Computed values

We ran PBEsol ΔSCF on HSE06 geometries on an O atom (bonded to 1 H at 0.97 Å, 1 Zn at 2.12 Å and 2 In at 2.16 to 2.26 Å; bonded to the added H; 2.1 Å into the amorphous InGaZnO4 from the interface) at a Ga vacancy with added 2 H (charge +1; 2.1 Å into the amorphous InGaZnO4 from the interface) in a stack of amorphous SiO2 film on amorphous InGaZnO4 (remark: atoms' shifts narrowly missed their lab check; one small model of the interface; includes a wider rearrangement of the stack; an unsure alignment; atoms move off their sites) and found that its O 1s core-electron binding energy shift (ΔCEBE), zeroed at the interior average of the amorphous InGaZnO4 film without the defect is 1.53 eV, its oxygen 1s chemical shift excluding final-state screening, referred to the average photoemission line inside the amorphous InGaZnO4 film without the defect is 0.79 eV and its final-state relaxation component of the oxygen 1s photoemission shift from the average line inside the amorphous InGaZnO4 before the defect is introduced is 0.74 eV.

We ran r²SCAN ΔSCF on an O atom (bonded to 1 Si at 1.59 Å and 1 Ti at 1.88 Å with an angle of 148°; 3.2 Å from the defect's centre; 2.1 Å into the amorphous SiO2 from the electrode's outer plane) at O on N's site (in the electrode's outer plane) in a stack of sandwich of non-crystalline SiO2 between TiN(001) slabs (oxygen content raised by 1.7 atoms per nm²) (remark: atoms' shifts narrowly missed their lab check; one small model of the interface) and found that its XPS binding-energy shift of O 1s from the same atom's defect-free value is 0.07 eV.

We ran HSE06 ΔSCF on an O atom (bonded to 2 Si at 1.61 to 1.66 Å with an angle of 140°; 3.7 Å from the defect's centre; at the interface) at a Si dangling bond (backed by three Si, a centre of the Pb family) (charge -1; 1.2 Å into the Si from the interface) in a stack of atomistic model 2 of SiO2 on the (111) surface of silicon (remark: atoms' shifts narrowly missed their lab check; one small model of the interface) and found that its O 1s core-electron binding energy shift (ΔCEBE), zeroed at the interior average of the amorphous SiO2 film without the defect is -1.44 eV.

We ran HSE06 ΔSCF on r²SCAN+rVV10 geometries on an O atom (bonded to C) of intact adsorbed CoCp(CO)2 on clean GaN(10-10) (surface coverage 1.01 nm⁻²) (remark: not checked against measurements) and found that its core-level O 1s binding-energy shift (relative to O bonded to C in gaseous CoCp(CO)2) is -0.76 eV.

We ran PBEsol ΔSCF on HSE06 geometries on an O atom (bonded to 2 Si at 1.68 to 1.69 Å and 1 Hf at 2.72 Å; 4.3 Å from the defect's centre; 0.4 Å into the amorphous HfO2 from the interface) at a Si dangling bond (backed by three Si) with N in place of the Si (charge 0; 1.0 Å into the Si from the interface) in a stack of HfO2-covered Si(001) (remark: atoms' shifts narrowly missed their lab check; one small model of the interface) and found that its XPS binding-energy shift of O 1s from the same atom's defect-free value is 0.01 eV, its O 1s binding-energy shift excluding final-state screening, vs. the same atom with no defect is 0.03 eV and its O 1s chemical shift due to final-state effects, relative to the same atom in the defect-free system is -0.02 eV.

We ran r²SCAN ΔSCF on an O atom (neighbours In at 2.04 Å (which has 5 O), In at 2.12 Å (5 O), In at 2.27 Å (6 O); 3.03 Å from the defect) at an O vacancy (charge +2; the missing O was bonded to 4 In; nearest metals In at 2.6 Å, In at 2.7 Å, In at 2.7 Å, In at 2.8 Å and Zn at 3.4 Å) in amorphous InZnO_x (In/Zn = 1/1) (remark: not checked against measurements; a learned potential made the glass; includes a lasting rearrangement of the glass; without the cell's charged background, about 0.2 eV higher per unit of positive charge) and found that its O 1s BE shift vs. mean O BE of the defect-free film is 0.23 eV.

When an O atom (neighbours Ga at 1.86 Å (which has 3 O), Ga at 1.88 Å (5 O), Zn at 1.92 Å (5 O); 2.76 Å from the defect) at an O vacancy holding one H (charge -1; as H on metal; the missing O was bonded to 1 In, 2 Ga and 1 Zn; nearest metals Ga at 1.5 Å, Zn at 1.7 Å, In at 2.4 Å, Ga at 2.5 Å and Ga at 2.9 Å) in InGaZnO4 (amorphous) is calculated with LAK ΔSCF on r²SCAN geometries (remark: not checked against measurements; a learned potential made the glass; it may ionize in a larger cell; metals trap two of the electrons, and in HSE06 such forms are almost never as stable as charge +1; without the cell's charged background, about 0.2 eV higher per unit of positive charge), the O 1s BE shift vs. mean O BE of the defect-free film is -0.20 eV.

We ran LAK ΔSCF on r²SCAN geometries on an O atom (neighbours Ga at 1.88 Å (which has 5 O), Zn at 1.95 Å (4 O), Zn at 2.00 Å (4 O), In at 2.42 Å (6 O)) in amorphous InGaZnO_x (In/Ga/Zn molar ratio 1/4/1) (quenched sample no. 3, free of defects) (remark: not checked against measurements; a learned potential made the glass) and found that its O 1s BE shift vs. mean O BE of the defect-free film is -0.54 eV.

We ran RPBE ΔSCF on r²SCAN+rVV10 geometries on an O atom (bonded to C and Ti) of intact adsorbed Ti(OiPr)4 on bare Ru(0001) (coverage 0.63 per nm²) (remark: not checked against measurements; a charge-transfer final state, so the main line may lie higher) and found that its core-level O 1s binding-energy shift (relative to O bonded to C and Ti in gaseous Ti(OiPr)4, after adding the adsorbate-free surface's work function) is -0.06 eV.

When an O atom (bonded to 3 Si at 1.77 to 1.79 Å; 4.8 Å from the defect's centre; 4.2 Å into the amorphous SiO2 from the interface) at an O vacancy (charge +2; 1.3 Å into the amorphous SiO2 from the interface) in a stack of a-SiO2 on (-201)-oriented β-Ga2O3 is calculated with r²SCAN ΔSCF on HSE06 geometries (remark: atoms' shifts narrowly missed their lab check; one small model of the interface; includes a wider rearrangement of the stack; atoms move off their sites), the XPS binding-energy shift of O 1s from the same atom's defect-free value is 2.50 eV.

We ran r²SCAN ΔSCF on the calcium–titanium complex (Ca_Hf–Ti_Hf) in monoclinic HfO2 in P21/c (charge -2, atom: O with 1 Ti at 1.78 Å, 1 Hf at 2.13 Å and 1 Ca at 2.28 Å, 1.8 Å from the defect) (remark: such values missed their lab check) and found that its O 1s XPS chemical shift vs. the equivalent site in the defect-free crystal is -0.52 eV, its O 1s core-level binding energy shift relative to the average over O sites in the perfect crystal is -0.76 eV, its initial-state contribution to the O 1s core-level shift relative to the same site in the perfect crystal is -0.19 eV and its ΔEB(O 1s) due to final-state effects (vs. the same site in the pristine host) is -0.33 eV.

When an O atom (neighbours Ga at 1.84 Å (which has 4 O), Zn at 1.90 Å (3 O), Zn at 1.95 Å (4 O); 2.86 Å from the defect) at an O vacancy (charge 0; the missing O was bonded to 4 Zn; nearest metals Zn at 1.6 Å, Zn at 1.7 Å, Zn at 1.7 Å, Zn at 2.0 Å and Zn at 3.1 Å) in amorphous GaZnO_x (Ga/Zn = 1/5) is calculated with HSE06 ΔSCF on r²SCAN geometries (remark: not checked against measurements; a learned potential made the glass), the O 1s BE shift vs. mean O BE of the defect-free film is -0.13 eV.

We ran r²SCAN ΔSCF on r²SCAN+rVV10 geometries on an O atom (bonded to C; one of 3 alike) of intact adsorbed Co(CO)3(NO) on bare (111)-oriented copper surface (surface coverage 1.14 nm⁻²) (remark: not checked against measurements) and found that its O 1s binding energy shift relative to O bonded to C in gas-phase Co(CO)3(NO) (work function of the adsorbate-free surface added) is -2.88 eV, its O 1s BE shift, initial-state part (adsorbate-free surface WF added, reference: O bonded to C in gas-phase Co(CO)3(NO)) is -0.25 eV and its electronic relaxation part of the work-function-corrected oxygen 1s XPS shift vs. O attached to C in Co(CO)3(NO) vapour (Φ of the adsorbate-free surface added) is -2.63 eV.

When an O atom (bonded to 2 Si at 1.68 Å with an angle of 145°; 3.7 Å from the defect's centre; 2.7 Å into the amorphous Si4O5N2 from the other interface) at interstitial H (charge +1; 4.9 Å into the amorphous Si4O5N2 from the interface) in a stack of Si4O5N2-covered Si(001) is calculated with PBEsol ΔSCF on HSE06 geometries (remark: atoms' shifts narrowly missed their lab check; one small model of the interface), the O 1s core-electron binding energy shift (ΔCEBE), zeroed at the interior average of the amorphous Si4O5N2 film without the defect is 0.57 eV, the oxygen 1s chemical shift excluding final-state screening, referred to the average photoemission line inside the amorphous Si4O5N2 film without the defect is 0.93 eV and the final-state relaxation component of the oxygen 1s photoemission shift from the average line inside the amorphous Si4O5N2 before the defect is introduced is -0.36 eV.

When an O atom (of a hydroxyl; neighbours Ga at 1.89 Å (which has 5 O), Ga at 1.94 Å (4 O); H at 0.984 Å; 0.98 Å from the defect) at an O vacancy holding two H (charge +2; as one H on metal and a hydroxyl; the missing O was bonded to 3 Ga; nearest metals Ga at 2.0 Å, Ga at 2.1 Å, Ga at 2.3 Å, Ga at 2.8 Å and Ga at 3.1 Å) in amorphous In-Ga oxide (In:Ga = 1:2) is calculated with r²SCAN ΔSCF (remark: a learned potential made the glass; without the cell's charged background, about 0.2 eV higher per unit of positive charge), the O 1s BE shift vs. mean O BE of the defect-free film is 1.50 eV.

When an O atom (bonded to 2 Si at 1.59 to 1.70 Å with an angle of 134°; 1.8 Å from the defect's centre; 2.1 Å into the amorphous SiO2 from the interface at the C face (000-1) of 4H-SiC) at an O vacancy (charge +2; 1.5 Å into the amorphous SiO2 from the interface at the C face (000-1) of 4H-SiC) in a stack of nitrided SiO2 on the polar faces of 4H-SiC is calculated with r²SCAN ΔSCF on HSE06 geometries (remark: atoms' shifts narrowly missed their lab check; one small model of the interface; a final state kept from drawing electrons into an empty level), the O 1s core-electron binding energy shift (ΔCEBE), zeroed at the interior average of the amorphous SiO2 film without the defect is 1.88 eV.

We ran HSE06 ΔSCF on r²SCAN geometries on a hydroxyl's O at an O vacancy holding two H (charge +2) in amorphous InZnO_x (In/Zn = 2/1) (remark: a learned potential made the glass; without the cell's charged background, about 0.2 eV higher per unit of positive charge; some sites include a lasting rearrangement of the glass) and found that its average O 1s binding energy shift of 8 sites with respect to the O average in the defect-free film is 1.52 eV, its lowest of 8 site-resolved oxygen 1s binding-energy shifts, with the oxygen mean in the defect-free film taken as zero is 1.16 eV and its Eb(O 1s, highest of 8 sites) − Eb(O 1s, defect-free film mean) is 2.08 eV.

We ran r²SCAN ΔSCF on an O atom (neighbours Ga at 1.86 Å (which has 4 O), Ga at 1.88 Å (4 O), Ga at 1.91 Å (4 O); 3.26 Å from the defect) at an O vacancy holding one H (charge +1; as H on metal; the missing O was bonded to 3 Ga; nearest metals Ga at 1.9 Å, Ga at 2.1 Å, Ga at 2.1 Å, Ga at 3.0 Å and Ga at 3.2 Å) in Ga2O3 (amorphous) (remark: not checked against measurements; a learned potential made the glass; without the cell's charged background, about 0.2 eV higher per unit of positive charge) and found that its O 1s BE shift vs. mean O BE of the defect-free film is 0.35 eV.

We ran r²SCAN ΔSCF on an O atom (neighbours In at 2.04 Å (which has 5 O), In at 2.15 Å (6 O), In at 2.31 Å (6 O)) in amorphous InGaO_x (In/Ga = 2/1) (quenched sample no. 3, free of defects) (remark: not checked against measurements; a learned potential made the glass) and found that its O 1s BE shift vs. mean O BE of the defect-free film is -0.47 eV.

We ran r²SCAN ΔSCF on an O atom (neighbours Ga at 1.85 Å (which has 4 O), Ga at 1.90 Å (5 O), In at 2.10 Å (6 O); 2.37 Å from the defect) at an O vacancy (charge +2; the missing O was bonded to 1 In and 2 Ga; nearest metals In at 2.3 Å, Ga at 2.5 Å, Ga at 2.9 Å, Ga at 3.1 Å and Ga at 3.3 Å) in amorphous InGaO_x (In/Ga = 1/5) (remark: not checked against measurements; a learned potential made the glass; includes a lasting rearrangement of the glass; without the cell's charged background, about 0.2 eV higher per unit of positive charge) and found that its O 1s BE shift vs. mean O BE of the defect-free film is -0.08 eV.

We ran PBEsol ΔSCF on HSE06 geometries on an O atom (bonded to 3 Si at 1.78 to 1.92 Å; 4.4 Å from the defect's centre; 1.7 Å into the amorphous SiO2 from the interface) at an O vacancy (charge +2; 5.2 Å into the amorphous SiO2 from the interface) in a stack of SiO2 on Si3N4 (remark: atoms' shifts narrowly missed their lab check; one small model of the interface; not converged with the cell's size) and found that its O 1s core-electron binding energy shift (ΔCEBE), zeroed at the interior average of the amorphous SiO2 film without the defect is 2.42 eV and its oxygen 1s chemical shift excluding final-state screening, referred to the average photoemission line inside the amorphous SiO2 film without the defect is 3.35 eV.

When an O atom (neighbours Ga at 1.80 Å (which has 4 O), Ga at 1.84 Å (4 O), Zn at 1.96 Å (4 O)) in amorphous GaZnO_x (Ga/Zn = 1/1) (quenched sample no. 5, free of defects) is calculated with HSE06 ΔSCF on r²SCAN geometries (remark: not checked against measurements; a learned potential made the glass), the O 1s BE shift vs. mean O BE of the defect-free film is -0.08 eV.

We ran r²SCAN ΔSCF on HSE06 geometries on an O atom (bonded to 3 Hf at 2.04 to 2.36 Å; 4.7 Å from the defect's centre; 3.3 Å into the amorphous HfO2 from the other interface) at an O vacancy (charge 0; 4.1 Å into the amorphous HfO2 from the interface) in a stack of amorphous HfO2 on amorphous Al2O3 (remark: atoms' shifts narrowly missed their lab check; one small model of the interface) and found that its XPS binding-energy shift of O 1s from the same atom's defect-free value is -0.06 eV.

We ran HSE06 ΔSCF on an O atom (bonded to 2 Ga at 1.89 to 1.96 Å, 1 In at 2.14 Å and 1 Zn at 2.22 Å; 3.6 Å from the defect's centre; 2.6 Å into the amorphous InGa3Zn2O8 from the interface) at an O vacancy with 2 N in place of 2 O beside it (charge +6; 0.5 Å into the amorphous InGa3Zn2O8 from the interface) in a stack of amorphous HfO2 film on amorphous InGa3Zn2O8 (remark: atoms' shifts narrowly missed their lab check; one small model of the interface; includes a wider rearrangement of the stack; an unsure alignment; atoms move off their sites; the defect has rebonded away from its first site) and found that its XPS binding-energy shift of O 1s from the same atom's defect-free value is 1.82 eV.

We ran r²SCAN ΔSCF on the calcium–fluorine complex (Ca_Y–F_O) in bixbyite Y2O3 (charge 0, on the Y site with 6 O at 2.28 Å, atom: O with 3 Y at 2.22 to 2.30 Å and 1 Ca at 2.35 Å, 2.3 Å from the defect) (remark: such values missed their lab check) and found that its change in oxygen 1s binding energy from its perfect-crystal value is -0.29 eV, its initial-state contribution to the O 1s core-level shift relative to the perfect crystal is -0.30 eV and its screening contribution to the O 1s binding-energy shift with respect to the pristine crystal is 0.01 eV.

We ran HSE06 ΔSCF on r²SCAN+rVV10 geometries on an O atom (in BrHOSb; bonded to H and Sb; accepting an H bond from O, donating an H bond to O) of the adsorbed product of the step O-SbBr2* + H2O → O-SbBr(OH)* + HBr (earlier: SbBr3 binds at O-H and loses Br as HBr) on α-cristobalite SiO2(101) surface with 4.9 single silanol groups per nm² (surface coverage 0.61 nm⁻²) (remark: not checked against measurements; the product may have lower forms; less sure, as electrons probably drifted into a level that the hole pulls down) and found that its XPS chemical shift of O 1s vs. O bonded to 2 H in H2O(g) is -2.11 eV.

We ran PBEsol ΔSCF on HSE06 geometries on an O atom (bonded to 2 Si at 1.60 to 1.62 Å with an angle of 163°; 3.5 Å from the defect's centre; 2.6 Å into the amorphous SiO2 from the Si0.75Ge0.25/SiO2 interface at the channel's lower face) at a Si dangling bond (backed by two Ge and one Si) with P in place of the Si (charge 0; 0.5 Å into the Si0.75Ge0.25 from the Si0.75Ge0.25/SiO2 interface at the channel's lower face) in a stack of HfO2/SiO2 gate stack on Si0.75Ge0.25(001) biaxially strained to Si (remark: atoms' shifts narrowly missed their lab check; one small model of the interface; the alloy is an ordered stand-in) and found that its ΔEB(O 1s) relative to the average inside the defect-free amorphous SiO2 on the upper channel surface is -0.03 eV, its initial-state part of the O 1s shift relative to the mean line inside the amorphous SiO2 on the channel's upper face without the defect is 0.02 eV and its final-state effect on the O 1s core-level shift relative to the mean O 1s line of pristine amorphous SiO2 on the channel's upper face is -0.05 eV.

When an O atom (bonded to C, and to Zn of the surface; O-C 1.30 Å, O-surface Zn 2.07 Å) of intact adsorbed Mo(CO)6 on hydroxylated wurtzite ZnO(0001), with 5.6 bridging OH per nm² (coverage 0.92 per nm²) is calculated with r²SCAN ΔSCF on r²SCAN+rVV10 geometries (remark: not checked against measurements; the slab has an unscreened polarization field; a bond of the surface opens), the core-level O 1s binding-energy shift relative to O bonded to C in gaseous hexacarbonylmolybdenum is -5.81 eV, the initial-state part of the O 1s shift (relative to O bonded to C in gaseous hexacarbonylmolybdenum) is -4.43 eV and the final-state (screening) part of the O 1s shift (relative to O bonded to C in gaseous hexacarbonylmolybdenum) is -1.38 eV.

When an O atom (bonded to 2 Hf at 1.91 to 1.98 Å with an angle of 119°; 2.3 Å from the defect's centre; 0.2 Å into the amorphous SiO2 from the interface) at interstitial H (charge -1; 2.5 Å into the amorphous SiO2 from the interface) in a stack of amorphous Hf0.5Zr0.5O2 film on amorphous SiO2 is calculated with HSE06 ΔSCF (remark: atoms' shifts narrowly missed their lab check; one small model of the interface), the XPS binding-energy shift of O 1s from the same atom's defect-free value is -2.01 eV.

When a surface O atom (bonded to 3 La, and to Al of the adsorbate; 0.3 Å below the adsorbate-free surface's top heavy atom) beside the adsorbed product of the step O-AlMeCl* + H2O → O-AlCl(OH)* + CH4 (earlier: AlMe2Cl monomer binds at O-H and loses Me as CH4) on hydroxylated hexagonal La2O3(0001), with 10.0 OH per nm² (coverage 0.83 per nm²) is calculated with PBEsol ΔSCF on r²SCAN+rVV10 geometries (remark: its lab check passed, but had no case like this; one of several forms of this termination; the surface is metastable, as it has a lower form; the substrate's O line converged slowly; the product may have lower forms; a little less sure, as it converged slowly), the O 1s core-level shift with respect to the substrate line is 0.65 eV.

We ran r²SCAN ΔSCF on an O atom (neighbours Zn at 2.00 Å (which has 4 O), Zn at 2.02 Å (4 O), Zn at 2.03 Å (4 O), In at 2.17 Å (6 O); 3.62 Å from the defect) at an O vacancy with one H 3.4 Å away (charge -1; as H on metal; the missing O was bonded to 1 Ga and 3 Zn; the metals nearest to the vacant site are Zn at 1.5 Å, Ga at 1.6 Å, Zn at 2.8 Å, Zn at 3.3 Å and Zn at 3.4 Å) in amorphous InGaZnO_x (In/Ga/Zn molar ratio 1/1/2) (remark: not checked against measurements; a learned potential made the glass; metals trap two of the electrons, and in HSE06 such forms are almost never as stable as charge +1; without the cell's charged background, about 0.2 eV higher per unit of positive charge) and found that its O 1s BE shift vs. mean O BE of the defect-free film is -0.42 eV.

When an O atom (bonded to 1 H at 0.97 Å and 3 In at 2.11 to 2.35 Å; bonded to the added H; 2.3 Å into the amorphous In2O3 from the interface) at an O vacancy with added NH (charge +5; spin moment 1 μB; 1.3 Å into the amorphous In2O3 from the interface) in a stack of amorphous HfO2 film on amorphous In2O3 is calculated with PBEsol ΔSCF on HSE06 geometries (remark: atoms' shifts narrowly missed their lab check; one small model of the interface; the mean of any spin-split line; includes a wider rearrangement of the stack; atoms move off their sites; the passivant doesn't stay bonded at the defect), the O 1s core-electron binding energy shift (ΔCEBE), zeroed at the interior average of the amorphous In2O3 film without the defect is 2.20 eV.